DFT results

Formula & System & Theory & Remark & Result \\
\hline
amorphous InGaZnO4 cooled from the melt at 270 K/ps & O atom (bonded to 3 In and 1 Ga; 2.98 Å from the defect) at an O vacancy holding two H (charge 0; as two H on metals; the missing O was bonded to 2 In, 1 Ga and 1 Zn; nearest metals Ga at 1.8 Å, In at 2.2 Å, In at 2.3 Å, Zn at 2.3 Å and In at 3.6 Å) & LAK on r2SCAN geometries & such values missed their lab check; a learned potential made the glass & ¹⁷O quadrupolar coupling constant C_Q -1.74 MHz \\
Y-doped polar orthorhombic Hf0.5Zr0.5O2 (Pca2₁) with Y on 12.5% of cation sites and charge-compensating vacancies on 3.12% of O sites & (001) layer strained biaxially by +2%, random alloy modelled by a single Hf14Zr14Y4O62 SQS, no domain walls, long axis as 1 and polarization direction as 3, fluorite taken as the nonpolar reference & DFT (LDA) & not checked against measurements & second-order elastic constant C11 298 GPa; second-order elastic constant C22 358 GPa; second-order elastic constant C33 350 GPa; second-order elastic constant C23 120 GPa; second-order elastic constant C13 109 GPa; second-order elastic constant C12 107 GPa \\